First-principles data

bare Au(111) substrate, ordered monolayer of the sulfonic acid C10H5F17O3S (R-SO3H → RSO3* + ½ H2, R = 1H,1H,2H,2H-perfluorodecyl), 2.29 molecules/nm², 1 per cell
functional: rev-vdW-DF2
remark: this kind of calculation missed its lab check; without the herringbone reconstruction
height of the monolayer's topmost atom above that of the uncoated surface, excluding hydrogen atoms: 12.0 Å

clean monoclinic ZrO2(-111), ordered monolayer of the thiol C11H24OS (R-SH → RS* + H*, R = 11-hydroxyundecyl, H* on a surface anion), 2.25 molecules/nm², 1 per cell
functional: rev-vdW-DF2
remark: this kind of calculation missed its lab check
height of the monolayer's topmost atom above that of the uncoated surface, excluding hydrogen atoms: 7.0 Å